Computed values

1. gaseous AlMe3(NHMe2), name: (dimethylamine)trimethylaluminium: ωB97M-V//ωB97X-D3(BJ) C 2p contribution to the orbital from which the electron is removed in vertical ionisation 77 %, Al 3p contribution to the orbital from which the electron is removed in vertical ionisation 9 %, H 1s contribution to the orbital from which the electron is removed in vertical ionisation 6 %, C 2s contribution to the orbital from which the electron is removed in vertical ionisation 6 %, r_rms of the orbital vacated on vertical ionisation 1.9 Å
2. gaseous TaF4(OSiMe3), name: tetrafluoro(trimethylsiloxo)tantalum: ωB97M-V//ωB97X-D3(BJ) C 2p contribution to the orbital from which the electron is removed in vertical ionisation 61 %, Si 3p contribution to the orbital from which the electron is removed in vertical ionisation 12 %, O 2p contribution to the orbital from which the electron is removed in vertical ionisation 11 %, H 1s contribution to the orbital from which the electron is removed in vertical ionisation 8 %, r_rms of the orbital vacated on vertical ionisation 1.9 Å
3. gaseous Ni(MeCp)F, name: fluoro(methylcyclopentadienyl)nickel: ωB97M-V//ωB97X-D3(BJ) (remark: spin-contaminated) C 2p contribution to the orbital from which the electron is removed in vertical ionisation 83 %, Ni 3d contribution to the orbital from which the electron is removed in vertical ionisation 9 %, H 1s contribution to the orbital from which the electron is removed in vertical ionisation 4 %, r_rms of the orbital vacated on vertical ionisation 1.9 Å
4. gaseous InMe2(OAc), name: (acetato)dimethylindium: ωB97M-V//ωB97X-D3(BJ) C 2p contribution to the orbital from which the electron is removed in vertical ionisation 78 %, In 5p contribution to the orbital from which the electron is removed in vertical ionisation 10 %, H 1s contribution to the orbital from which the electron is removed in vertical ionisation 5 %, r_rms of the orbital vacated on vertical ionisation 2.1 Å
5. gaseous CH3CF2CH3, name: 2,2-difluoropropane: ωB97M-V//ωB97X-D3(BJ) C 2p contribution to the orbital from which the electron is removed in vertical ionisation 50 %, F 2p contribution to the orbital from which the electron is removed in vertical ionisation 39 %, H 1s contribution to the orbital from which the electron is removed in vertical ionisation 6 %, r_rms of the orbital vacated on vertical ionisation 1.6 Å
6. gaseous B(vinyl)Cl2, name: dichloro(vinyl)borane: ωB97M-V//ωB97X-D3(BJ) C 2p contribution to the orbital from which the electron is removed in vertical ionisation 84 %, Cl 3p contribution to the orbital from which the electron is removed in vertical ionisation 12 %, r_rms of the orbital vacated on vertical ionisation 1.6 Å
7. gaseous Li(MeCp), name: (methylcyclopentadienyl)lithium: ωB97M-V//ωB97X-D3(BJ) C 2p contribution to the orbital from which the electron is removed in vertical ionisation 94 %, H 1s contribution to the orbital from which the electron is removed in vertical ionisation 4 %, r_rms of the orbital vacated on vertical ionisation 1.8 Å
8. gaseous Sn(allyl)Cl3, name: (allyl)trichlorotin: ωB97M-V//ωB97X-D3(BJ) C 2p contribution to the orbital from which the electron is removed in vertical ionisation 78 %, Cl 3p contribution to the orbital from which the electron is removed in vertical ionisation 10 %, r_rms of the orbital vacated on vertical ionisation 2.1 Å